1. the gas-phase ion-pair formation e⁻ + AlMe2I → AlMe2⁺ + I⁻ + e⁻: PBE0-D3(BJ)//ωB97X-D3(BJ) (remark: not checked against measurements) thermochemical threshold E_th(0 K) 6.94 eV
2. LaRhSn (P-62m), r2SCAN structure: GGA-PBEsol ballistic conductance per unit area across the (0001) plane 0.400 ×10¹⁵ S/m², ballistic conductance per unit area across the (10-10) plane 0.344 ×10¹⁵ S/m², ballistic conductance per unit area across the (11-20) plane 0.347 ×10¹⁵ S/m², ballistic conductance per unit area across the (10-11) plane 0.375 ×10¹⁵ S/m²
3. one molybdenum atom on an unsupported 1H-MoS2 monolayer with two neighbouring sulfur vacancies on the upper side: RPBE on r²SCAN+rVV10 geometries (remark: not checked against measurements; from below, a trap on the path costs more to leave) E_b(top→bottom) through the sheet, referenced to the landing site 2.99 eV, activation energy for passing through the sheet from below, starting from the landing site 0.70 eV
4. the transition state of the gas-phase oxidative addition RhH(CO)3 + HCl → RhH2Cl(CO)3, singlet path: ωB97X-D3(BJ) absolute frequency of the imaginary mode 769 cm-1, total Hirshfeld charge of the reactant 1 fragment 0.18 e